Computed values

r2SCAN meta-GGA gives BeTe2Zn(1 1 0) surface [I-42d] (4.1 Å film) an electron affinity of 2.78 eV.

HSE06 hybrid DFT gives a slab cut parallel to the (010) plane of CdMgTe3Zn (about 9 Å thick (on the ordered crystal's own axes)) an electron affinity of 3.16 eV.

HISS+SOC predicts that a sheet of Ga4TeS3 [Cm] (1 layer) (remark: doubtful) has an electron affinity of 3.32 eV.

r²SCAN+rVV10 gives iron(II) tantalate(0 1 0) surface [C2/m] (7.5 Å film) an electron affinity of 3.00 eV.

r2SCAN meta-GGA gives neutral tellurium on the titanium site in a sheet of GeTe4Ti (36-atom cell) (remark: doubtful) an electron affinity of 4.07 eV.

PBEsol+D3(BJ) gives Ca4S5Sr(1 0 0) surface [C2/m] (5.8 Å film) an electron affinity of 3.25 eV.

DFT (PBEsol) predicts that HZO(0 1 0) surface [Pc] (15.1 Å film) has an electron affinity of 3.61 eV.

HSE06 hybrid DFT predicts that Pb substituting for In in a sheet of InGaSeTe (1 in 9) (remark: doubtful) has an electron affinity of 4.34 eV.

HSE06 hybrid DFT predicts that AgBiSr(11-20) surface [P6_3mc] (4.9 Å film) has an electron affinity of 3.06 eV.

r2SCAN meta-GGA gives Br6Rb2Re(1 1 0) surface [Fm-3m] (11.1 Å film) (remark: not the ground state) an electron affinity of 4.50 eV.

HSEsol gives a nanosheet of PtSe4Zr [C2/m] (1 layer) an electron affinity of 4.55 eV.

HSE06 hybrid DFT predicts that the (001) surface of Ra2PdO3 [Immm] (13.5 Å film) (remark: doubtful: this k-mesh is coarse for a metal) has an electron affinity of 1.35 eV.

DFT-LDA gives a sheet of PtTeSe4 [P-1] (2 layers) an electron affinity of 5.01 eV.

HSE06 hybrid DFT gives a (001) film of LaBiO4 (about 10 Å thick (on the ordered crystal's own axes)) an electron affinity of 4.84 eV.

MS-PBEl gives the (010) surface of Sc3AsTe3 [P21/m] (7.9 Å film) an electron affinity of 4.27 eV.

DFT (PBEsol) gives Ag2S2Sr(0001) surface [P-3m1] (13.8 Å film) an electron affinity of 3.93 eV.

optB88-vdW gives a (0 1 0) slab of roterbärite (BiCuPdSe3) (11.9 Å film) an electron affinity of 5.08 eV.

HSE12s gives a nanosheet of SeTe3W2 [Pmc2_1] (2 layers) (remark: doubtful) an electron affinity of 3.44 eV.

DFT (PBEsol) predicts that F3Li2Rb(1 0 0) surface [Immm] (7.7 Å film) has an electron affinity of 0.96 eV.

HISS gives potassium tin tribromide(1 0 0) surface [Cmcm] (8.6 Å film) an electron affinity of 2.48 eV.

DFT-LDA predicts that BaPdS2(1 1 0) surface [Cmcm] (5.7 Å film) has an electron affinity of 3.06 eV.

optPBE-vdW predicts that B2Ga3NP4(11-20) surface [R3m] (6.9 Å film) has an electron affinity of 4.51 eV.

DFT (PBEsol) predicts that a sheet of WMoS2Te2 (remark: doubtful) has an electron affinity of 3.27 eV.

optB86b-vdW predicts that BiCaIO2(1 0 0) surface [I4mm] (4.0 Å film) has an electron affinity of 3.17 eV.